DFT results

Hf1 O2 (#29), Y–Y defect pair (Y_Hf–Y_Hf), defect charge -1, electron spin 1/2, point symmetry ~C1 / r2SCAN on HSE06 geometries (remark: this charge is never the stable one; the electron may be partly the host's own) / total hafnium spin population -0.04 electrons / total oxygen spin population 1.04 electrons / total yttrium spin population 0.00 electrons
HfZrO4 (Pc), W on Hf's site next to a vacancy of Hf, polar orthorhombic phase, Hf and Zr in alternate (001) planes, charge -1, spin 1/2, about C1 symmetry / PBEsol on HSE06 geometries (remark: this charge is never the stable one) / total hafnium spin population -0.01 electrons / total oxygen spin population 1.02 electrons / total tungsten spin population 0.00 electrons / total zirconium spin population 0.00 electrons